Simulation summary

## ScLa2Zn3 [P4/mmm]
PET-MAD-S 1.6 (machine-learned potential) results
elastic constant C44: 30.85 GPa
VRH Poisson's ratio: 0.314
polycrystalline longitudinal sound velocity: 3.661 km s⁻¹
polycrystalline transverse sound velocity: 1.907 km s⁻¹
θD from the mean sound velocity: 222.4 K

## YInV2O8 [I-4]
SevenNet-0 (machine-learned potential) results
elastic constant C44: 29.29 GPa
VRH Poisson's ratio: 0.377
polycrystalline longitudinal sound velocity: 6.078 km s⁻¹
polycrystalline transverse sound velocity: 2.703 km s⁻¹
θD from the mean sound velocity: 397.9 K

## ZrPd [P4/nmm]
EAM (force field) results
remark: doubtful: it relaxed to a cell whose proportions differ from the given one's by over 8%
elastic constant C44: 63.76 GPa
VRH Poisson's ratio: 0.409

## Hf2TlN [P63/mmc]
PET-OMat-S (machine-learned potential) results
elastic constant C44: 72.17 GPa
VRH Poisson's ratio: 0.288
polycrystalline longitudinal sound velocity: 4.035 km s⁻¹
polycrystalline transverse sound velocity: 2.200 km s⁻¹
θD from the mean sound velocity: 282.9 K

## hexagonal K3Sb
PET-OMAD-S (machine-learned potential) results
elastic constant C44: 4.50 GPa
VRH Poisson's ratio: 0.277
polycrystalline longitudinal sound velocity: 2.966 km s⁻¹
polycrystalline transverse sound velocity: 1.647 km s⁻¹
θD from the mean sound velocity: 157.5 K

## HfZr2MoN4 [P3m1]
PET-OMat-S (machine-learned potential) results
elastic constant C44: 97.07 GPa
VRH Poisson's ratio: 0.303
polycrystalline longitudinal sound velocity: 6.538 km s⁻¹
polycrystalline transverse sound velocity: 3.478 km s⁻¹
θD from the mean sound velocity: 513.4 K

## La2InTe [P4/mmm]
HSE06 results
elastic constant C44: 14.74 GPa

## BeAg2GeSe4 [I-42m]
PET-OMat-S (machine-learned potential) results
elastic constant C44: 30.65 GPa
maximum phonon frequency at Γ (simulation cell): 463.9 cm⁻¹
VRH Poisson's ratio: 0.308
polycrystalline longitudinal sound velocity: 3.954 km s⁻¹
polycrystalline transverse sound velocity: 2.081 km s⁻¹
θD from the mean sound velocity: 241.1 K